Computed values

formula & system & theory & remark & −ΔE for the capture of 2 free Cl atoms, E$_{F}$ at midgap of a-InGaZnO$_{4}$ [eV] & binding energy against dissociation into 2 free Cl atoms (positive = bound), at E$_{F}$ = E$_{C}$ of amorphous InGaZnO$_{4}$ [eV] \\
\hline
an O vacancy with added 2 Cl near the interface of amorphous SiO2 on amorphous InGaZnO4 & 0.8 Å into the amorphous InGaZnO4 from interface 1 & HSE06 hybrid DFT & one site in one model; a lower structure may be missing; includes a wider rearrangement of the stack; not checked against measurements & 1.95 & 4.57 \\